We ran transition-state theory with Eckart tunneling on ωB97M-V//ωB97X-D3(BJ) on the gas-phase addition pathway from WOCl4 + H2 to WH(OH)Cl4 (remark: not checked against measurements; may be far slower at low pressure) and found that its log10 of the rate constant in cm³ molecule⁻¹ s⁻¹ (100 °C, high-pressure limit) is -39.2, its log10 of the rate constant in cm³ molecule⁻¹ s⁻¹ (200 °C, high-pressure limit) is -33.7, its log10 of the rate constant in cm³ molecule⁻¹ s⁻¹ (300 °C, high-pressure limit) is -29.9 and its log10 of the rate constant in cm³ molecule⁻¹ s⁻¹ (400 °C, high-pressure limit) is -27.3.

When HF adsorbed at 0.6 nm⁻² on hydroxylated bixbyite In2O3(111) bearing 3.4 bridge-bonded OH per nm² (simulation cell with a 1.78 nm² cross-section parallel to the surface) is calculated with r²SCAN+rVV10 (remark: from a provisional projection), the mean H-O ICOHP (added H bonded to 1 O) is -9.21 eV and the mean H-O bond order ICOBI (added H bonded to 1 O) is 0.78.

When Ni lattice-matched in-plane to an Au(110) substrate is calculated with r²SCAN+rVV10 (remark: this method missed its lab check on wetting; includes a change of the substrate itself; a form with a torn or sheared substrate is lower), the energy per atom to add monolayer 1 from the unstrained bulk metal (negative if it wets) is 0.71 eV, the change in surface energy from the first monolayer, against the bulk metal is 0.96 J/m², the binding energy per atom of the first monolayer against free atoms (positive if bound) is 4.14 eV and the energy per atom to bury the first monolayer under the substrate's top layer is -0.13 eV.

We ran HSE06-D3(BJ)//r²SCAN+rVV10 on the reaction GeH3C4H9(g) → GeH2C4H9* + H* (dissociative adsorption) at two bonded surface atoms (bare Si and bare Si) on otherwise H-covered Si(110) (1.25 nm² cell) (remark: r2SCAN+rVV10 missed its lab check on barriers; other bonds change too; the product isn't quite the equation's) and found that its reverse barrier is 1.11 eV.

We ran LAK on r²SCAN geometries on an O atom (neighbours Ga at 1.84 Å (which has 4 O), Ga at 1.87 Å (4 O), In at 2.16 Å (5 O); 2.34 Å from the defect) at interstitial H (charge 0; as H on metal; nearest metals Ga at 1.9 Å, Ga at 2.5 Å, In at 2.7 Å, Ga at 2.7 Å and In at 2.7 Å) in amorphous ternary oxide containing indium and gallium in a mole ratio of 1 to 1 (remark: a learned potential made the glass; this form is never the stable one in HSE06) and found that its net s spin on the atom (in its PAW sphere) is 0.004 electrons and its net p spin on the atom (in its PAW sphere) is 0.057 electrons.

When interstitial O in 4H-SiC in P63mc (net spin 1 μB at charge -1 and 0 μB at charge -2, in a metastable form at charge -1) is calculated with DD-r²SCAN (remark: one charge is never the lowest (negative U)), the transition level above valence band (-1/-2) is 1.03 eV and the transition level below conduction band (-1/-2) is 2.47 eV.

When the Σ33 (441)[1-10] symmetric tilt grain boundary in fcc Cu is calculated with DFT-r2SCAN (remark: this method missed its lab check; a lower structure may exist; may depend on the cell's size), the grain boundary energy is 0.845 J/m² and the excess volume per area is 0.18 Å.

When V_Zr in monoclinic ZrO2 in P2_1/c, no. 14 (most favourable atomic arrangement for each defect charge) is calculated with DFT-r2SCAN (remark: not checked against measurements), the lowest principal value of the elastic dipole (positive if it expands the crystal) (charge -4, Fermi level at the valence band top) is 2.1 eV, the middle principal value of the elastic dipole (positive if it expands the crystal) (charge -4, Fermi level at the valence band top) is 8.1 eV and the highest principal value of the elastic dipole (positive if it expands the crystal) (charge -4, Fermi level at the valence band top) is 21.2 eV.